Simulation summary

With PBEsol on rescaled r²SCAN geometries, we obtain for cleavage fracture on a (100) plane decorated with Pt_Mo substitutional defects in molybdenum (Im-3m) (2.52 Pt atoms/nm² (1 per 4 primitive surface cells), charge-neutral supercell, cleaved between atomic layers 1.58 Å apart) (remark: the same calculation in r2SCAN missed its lab check; may be of another magnetic state) a change in the relaxed work of separation per Pt atom (its segregation energy from the crystal to the new surface, negative if it embrittles) of -2.19 eV and a relative change in the relaxed work of separation (from the pure crystal's) of -12.7 %.